{"formula": "baddeleyite-type HfO2", "case": "W_Hf–La_Hf complex, charge +2, spin 1/2, about C1 symmetry, nucleus: Hf with 7 O at 2.01 to 2.24 Å, 2.22 Å from the atom with the most spin", "xc": "HSE06", "net spin on the atom (in its Voronoi cell) [electrons]": -0.005, "net d spin on the atom (in its PAW sphere) [electrons]": -0.004}